We ran r2SCAN meta-GGA on amorphous Lu0.7Ba0.3O1.35 on 4H-SiC (remark: a learned potential made the glass) and found that its density of the insulating layer is 7.710 g/cm3 and its electronic contribution to the insulator's dielectric constant is 3.572.
When C2/c Ta2O5(110) on I41/amd TaBO4(110) is calculated with r²SCAN+rVV10, the ideal work of separation (W_sep) is 0.62 J m⁻², the shortest interatomic distance across the interface is 2.12 Å and the interface dipole potential step ΔV is 0.37 eV.
When tetragonal AlInAs2(100) [zincblende (110)] on top of tetragonal CuAlTe2(110) is calculated with r²SCAN+rVV10 with HSE06 band edges (remark: not checked against measurements), the E_v(AlInAs2) - E_v(CuAlTe2) is -0.13 eV and the E_c(AlInAs2) - E_c(CuAlTe2) is -0.84 eV.
When F-terminated diamond(110) contacted by RhBi is calculated with r2SCAN meta-GGA, the interface energy E_int is -4.23 J m⁻².
When NiGa on CdZnTe2(001) is calculated with r2SCAN meta-GGA, the interface energy E_int is 1.07 J m⁻².
When orthorhombic HfGe2(010)/cubic CoAl(100) is calculated with r²SCAN+rVV10, the ideal work of separation (W_sep) is 4.81 J m⁻², the shortest interatomic distance across the interface is 2.28 Å and the contact potential difference (CPD) is -0.47 eV.
When Cmce CoGe2(201) on Fm-3m NdS(100) is calculated with r²SCAN+rVV10, the ideal work of separation (W_sep) is 1.58 J m⁻², the shortest interatomic distance across the interface is 2.71 Å and the contact potential difference (CPD) is 2.47 eV.
We ran r²SCAN+rVV10 on cubic Si(111)/orthorhombic SrY2O4(001) and found that its shortest interatomic distance across the interface is 1.68 Å.
When tetragonal ZnSiAs2(110) on top of tetragonal InGaP2(100) [zincblende (110)] is calculated with r²SCAN+rVV10 with dielectric-dependent hybrid r²SCAN band edges (remark: not checked against measurements), the E_v(ZnSiAs2) - E_v(InGaP2) is 0.25 eV and the E_c(ZnSiAs2) - E_c(InGaP2) is 0.12 eV.
When R-3m SnSb2Te4(0001) on Fd-3m La2Zr2O7(110) is calculated with r²SCAN+rVV10 with HSE06 band edges, the E_v(SnSb2Te4) - E_v(La2Zr2O7) is 1.87 eV and the E_c(SnSb2Te4) - E_c(La2Zr2O7) is -3.45 eV.
We ran HSE06 hybrid DFT on phosphorus replacing silicon at the interface between NiSi(100) and Si(111) (1.3×10¹⁴ per cm²) (remark: the contact is strongly strained; the reference site may not be converged; an idealized interface; the same calculation in r2SCAN failed its lab check) and found that its solute segregation energy ΔE_seg referenced to a bulk-like site in Si is -0.81 eV, its E_seg (relative to bulk NiSi) is -0.56 eV and its transfer energy from bulk Si to bulk NiSi is -0.25 eV.
When the amorphous ZrO2/crystalline Hf3Pb interface is calculated with r²SCAN with HSE06 band edges (remark: a learned potential made the glass; doubtful), the p-type barrier height is 4.267 eV.